stack of La-doped HfO2/SiO2 on Si(001), interface 2, the first interface of SiO2 with HfO2 by TASK (remark: one small model of the interface; the same calculation in HSE06 missed its lab check) -> valence band offset (VBM of amorphous SiO2 less that of amorphous HfO2) -1.37 eV, conduction band offset (CBM of amorphous HfO2 less that of amorphous SiO2) -1.81 eV
HF-covered Ge(100), 3.1 molecules/nm² adsorbed on the clean p(2×2) buckled-dimer reconstruction, reaction HF(g) → HF(surface, split or whole), cell area 1.28 nm² by rev-vdW-DF2//r2SCAN+rVV10 (remark: r2SCAN+rVV10 missed its lab check on metals) -> mean reaction energy (from zero up to this coverage) -1.27 eV, mean reaction energy (from 1.6 per nm² up to this coverage) -1.26 eV